{"compound": "PdPt5(0001) slab", "space_group": "#164", "method": "DFT (r2SCAN)", "surface energy σ [J/m²]": 1.54}
{"compound": "Ni2ZnSi(110) slab", "space_group": "#123", "system": "spin polarisation off", "method": "DFT (r2SCAN)", "surface energy σ [J/m²]": 1.46}